Computed values

Calculations on the ligand transfer F* + SiCl4 → Cl* + SiFCl3, which hands Cl to a top Y atom (originally bonded to 8 F) on (010) facet of YF3 (in-plane supercell area: 1.66 nm2) with r2SCAN+rVV10 yield a bond distance of the new Cl–Y bond in the final state of 2.74 Å.